DFT results

HSE06 gives Zr<sub>2</sub>Sb<sub>2</sub>O<sub>7</sub> (P4<sub>2</sub>/ncm, tetragonal) a theoretical band gap of 2.20 eV. r2SCAN predicts that corundum-type Mg<sub>4</sub>Ta<sub>2</sub>O<sub>9</sub> (P-3c1, trigonal) has a theoretical band gap of 4.85 eV.